{"compound": "threefold-coordinated Si with two O and one Ge neighbours near the SiO2/Ge(001) interface", "system": "1.1 Å into the amorphous SiO2 from interface 2, total charge 0, reaction: Si• + HF → Si-F + H", "method": "RPBE", "remark": "one path at one site in one model; not checked against measurements", "E(separated products) − E(separated reactants) [eV]": -0.11}
{"compound": "theta-Al2O3", "system": "complex of Mg replacing Al and F replacing O, in its lowest form at each charge", "method": "HSE06", "remark": "its two charges lie on unlike sites or axes; not checked against measurements", "ε(0/2-) − E_v [eV]": 6.43, "pressure coefficient of the (0/-2) transition level relative to the valence band maximum [meV/GPa]": 14, "pressure coefficient of E_C − ε(0/-2) [meV/GPa]": 31}